4H-SiC in P63mc, Nb on Si's site, 4H polytype, quasi-cubic (k) Si site, neutral, 1 unpaired electron, 1e20 defects/cm³, averaged over directions by r2SCAN + T-matrix and Boltzmann transport (remark: this method missed its lab check; leaves out scattering by the defect's spin or reorientation; rough, as its electronic state depends on the k-points; the force constants are rough) -> lattice thermal conductivity at 300 K (with only the defect's mass change) 195 W/(m K), lattice thermal conductivity at 300 K (with only the defect's force-constant change) 210 W/(m K)
cubic diamond (C), substitutional W impurity, 1×10²⁰ cm⁻³ defects in the +2 charge state, W displaced from the lattice site on relaxation, without phonon–carrier scattering by r2SCAN + T-matrix and Boltzmann transport (remark: this method missed its lab check on dopants that give free carriers) -> lattice thermal conductivity at 300 K (free paths limited by boundaries to 20 nm) 56.0 W/(m K), lattice thermal conductivity at 300 K (free paths limited by boundaries to 100 nm) 129 W/(m K), lattice thermal conductivity at 300 K (free paths limited by boundaries to 1000 nm) 202 W/(m K)
wurtzite GaN in P6_3mc, P interstitial, uncharged defect with 1 unpaired spin, mean over directions by r2SCAN + T-matrix and Boltzmann transport (remark: this method missed its lab check; leaves out scattering by the defect's spin or reorientation) -> lattice thermal conductivity at 300 K (1e17 defects/cm³) 240 W/(m K), lattice thermal conductivity at 300 K (1e18 defects/cm³) 234 W/(m K), lattice thermal conductivity at 300 K (1e19 defects/cm³) 195 W/(m K), lattice thermal conductivity at 300 K (1e20 defects/cm³) 98.9 W/(m K), lattice thermal conductivity at 300 K (1e21 defects/cm³) 33.8 W/(m K)
rhombohedral GaInZnO4 in R3m, Co-on-Zn substitution, modeled as ordered, 1 x 10^20 defects per cm^3 of charge +1 and 4 unpaired spins, ignoring phonon scattering by free carriers, mean over all directions by r2SCAN + T-matrix and Boltzmann transport (remark: this method missed its lab check on dopants that give free carriers; the defect's scattering is probably a little low; leaves out scattering by the defect's spin or reorientation; the change in the bonds probably reaches beyond the atoms calculated; the real, disordered material conducts heat much less well) -> lattice thermal conductivity at 300 K (free paths limited by boundaries to 20 nm) 5.39 W/(m K), lattice thermal conductivity at 300 K (free paths limited by boundaries to 100 nm) 9.48 W/(m K), lattice thermal conductivity at 300 K (free paths limited by boundaries to 1000 nm) 15.9 W/(m K)
alpha-Ga2O3 in R-3c, Cl-on-O substitution, charge state +1, free-carrier scattering neglected, directionally averaged by r2SCAN + T-matrix and Boltzmann transport (remark: this method missed its lab check on dopants that give free carriers; the defect's scattering is probably a little low) -> lattice thermal conductivity at 300 K (1e17 defects/cm³) 16.3 W/(m K), lattice thermal conductivity at 300 K (1e18 defects/cm³) 16.3 W/(m K), lattice thermal conductivity at 300 K (1e19 defects/cm³) 16.2 W/(m K), lattice thermal conductivity at 300 K (1e20 defects/cm³) 14.9 W/(m K), lattice thermal conductivity at 300 K (1e21 defects/cm³) 9.93 W/(m K)
β-Si3N4 in P6_3/m, C-on-N substitution, N(2c, C₃ axis) site, charge +1, C displaced off the lattice site, without free-carrier scattering, 1e20 cm⁻³ defects, averaged over directions by PBEsol (partly with r2SCAN force constants) + T-matrix and Boltzmann transport (remark: the same calculation in r2SCAN missed its lab check on dopants that give free carriers; the defect's scattering is probably a little low; this method makes the pure crystal's conductivity far too high) -> lattice thermal conductivity at 300 K (free paths limited by boundaries to 20 nm) 18.6 W/(m K), lattice thermal conductivity at 300 K (free paths limited by boundaries to 100 nm) 40.2 W/(m K), lattice thermal conductivity at 300 K (free paths limited by boundaries to 1000 nm) 77.6 W/(m K)
bixbyite In2O3 in Ia-3, Ni-on-In substitution, S6-symmetric In site, charge -1, 2 unpaired electrons, free-carrier scattering excluded, 1×10²⁰ defects cm⁻³ by HSE06 (partly with r2SCAN force constants) + T-matrix and Boltzmann transport (remark: the same calculation in r2SCAN missed its lab check on dopants that give free carriers; the defect's scattering is probably a little low; leaves out scattering by the defect's spin or reorientation) -> lattice thermal conductivity at 300 K (free paths limited by boundaries to 20 nm) 3.67 W/(m K), lattice thermal conductivity at 300 K (free paths limited by boundaries to 100 nm) 6.04 W/(m K), lattice thermal conductivity at 300 K (free paths limited by boundaries to 1000 nm) 10.0 W/(m K)
zinc-blende InP, B-on-P substitution, uncharged, 2 unpaired e⁻ by HSE06 (partly with r2SCAN force constants) + T-matrix and Boltzmann transport (remark: the same calculation in r2SCAN missed its lab check; leaves out scattering by the defect's spin or reorientation; rough, as its electronic state depends on the k-points) -> lattice thermal conductivity at 300 K (1e17 defects/cm³) 70.9 W/(m K), lattice thermal conductivity at 300 K (1e18 defects/cm³) 66.4 W/(m K), lattice thermal conductivity at 300 K (1e19 defects/cm³) 46.8 W/(m K), lattice thermal conductivity at 300 K (1e20 defects/cm³) 16.4 W/(m K)
sapphire (Al2O3), Fe interstitial, neutral defect with 2 unpaired electrons, concentration 1 × 10²⁰ cm⁻³, directionally averaged by HSE06 (partly with r2SCAN force constants) + T-matrix and Boltzmann transport (remark: the same calculation in r2SCAN missed its lab check; leaves out scattering by the defect's spin or reorientation; may not be converged in the phonon mesh) -> lattice thermal conductivity at 300 K (with only the defect's force-constant change, as if it had no mass) 26.6 W/(m K)
wurtzite ZnO in P63mc, Mn on Zn's site, charge +1, 4 unpaired electrons, no free-carrier scattering, 1e20 defects/cm³, averaged over directions by PBEsol (partly with r2SCAN force constants) + T-matrix and Boltzmann transport (remark: the same calculation in r2SCAN missed its lab check on dopants that give free carriers; the defect's scattering is probably a little low; leaves out scattering by the defect's spin or reorientation; from a small supercell, whose images affect the defect strongly; sensitive to a small gap between the defect's levels) -> lattice thermal conductivity at 300 K (with only the defect's force-constant change) 34.6 W/(m K)
wurtzite InN in P6_3mc, Hf-on-In substitution, charge state +1, free-carrier scattering neglected, directionally averaged by HSE06 (partly with r2SCAN force constants) + T-matrix and Boltzmann transport (remark: the same calculation in r2SCAN missed its lab check on dopants that give free carriers; the defect's scattering is probably a little low) -> lattice thermal conductivity at 300 K (1e17 defects/cm³) 132 W/(m K), lattice thermal conductivity at 300 K (1e18 defects/cm³) 132 W/(m K), lattice thermal conductivity at 300 K (1e19 defects/cm³) 128 W/(m K), lattice thermal conductivity at 300 K (1e20 defects/cm³) 103 W/(m K), lattice thermal conductivity at 300 K (1e21 defects/cm³) 47.2 W/(m K)
ZB InAs, Pb-on-In substitution, defects of charge +1, ignoring scattering from mobile carriers by r2SCAN + T-matrix and Boltzmann transport (remark: this method missed its lab check on dopants that give free carriers; the defect's scattering is probably a little low; the host's gap nearly or wholly closes in this functional) -> lattice thermal conductivity at 300 K (1e17 defects/cm³) 24.2 W/(m K), lattice thermal conductivity at 300 K (1e18 defects/cm³) 24.0 W/(m K), lattice thermal conductivity at 300 K (1e19 defects/cm³) 22.6 W/(m K), lattice thermal conductivity at 300 K (1e20 defects/cm³) 16.8 W/(m K), lattice thermal conductivity at 300 K (1e21 defects/cm³) 8.43 W/(m K)
B1 MgO, Cu interstitial, defect charge +2, spin moment 1 μ_B, 1×10²⁰ defects per cm³, phonon-electron scattering not included by HSE06 (partly with r2SCAN force constants) + T-matrix and Boltzmann transport (remark: the same calculation in r2SCAN missed its lab check on dopants that give free carriers; the defect's scattering is probably a little low; leaves out scattering by the defect's spin or reorientation; may not be converged in the phonon mesh; rough, as an atom is too loosely held to be harmonic) -> lattice thermal conductivity at 300 K (with only the defect's force-constant change, as if it had no mass) 30.0 W/(m K)
zinc-blende BP in F-43m, Ta interstitial, defects of charge +1, ignoring scattering from mobile carriers by HSE06 (partly with r2SCAN force constants) + T-matrix and Boltzmann transport (remark: the same calculation in r2SCAN missed its lab check on dopants that give free carriers; rough, as it's largely extrapolated to long waves; from a small supercell, whose images affect the defect strongly) -> lattice thermal conductivity at 300 K (1e21 defects/cm³) 20.8 W/(m K)
cubic ZnTe in F-43m, Sb-on-Te substitution, q = -1, defect density 1×10²⁰ cm⁻³, without phonon-carrier scattering by HSE06 (partly with r2SCAN force constants) + T-matrix and Boltzmann transport (remark: the same calculation in r2SCAN missed its lab check on dopants that give free carriers; the defect's scattering is probably a little low; the change in the bonds probably reaches beyond the atoms calculated) -> lattice thermal conductivity at 300 K (free paths limited by boundaries to 20 nm) 2.81 W/(m K), lattice thermal conductivity at 300 K (free paths limited by boundaries to 100 nm) 6.03 W/(m K), lattice thermal conductivity at 300 K (free paths limited by boundaries to 1000 nm) 11.9 W/(m K)
diamond-cubic Ge, substitutional Co impurity, charge-neutral paramagnetic centers with 1 unpaired electron, N_def = 1×10^20 cm^-3 by HSE06 (partly with r2SCAN force constants) + T-matrix and Boltzmann transport (remark: the same calculation in r2SCAN missed its lab check; leaves out scattering by the defect's spin or reorientation; from a small supercell, whose images affect the defect strongly) -> lattice thermal conductivity at 300 K (free paths limited by boundaries to 20 nm) 6.66 W/(m K), lattice thermal conductivity at 300 K (free paths limited by boundaries to 100 nm) 12.2 W/(m K), lattice thermal conductivity at 300 K (free paths limited by boundaries to 1000 nm) 19.3 W/(m K)